Computed values

compound	space group	case	functional	volume per atom [Å3/atom]
iron antimonate (FeSbO4)	F222, no. 22	+1.6% biaxial strain in the (100) plane	DFT (PBE)	13.1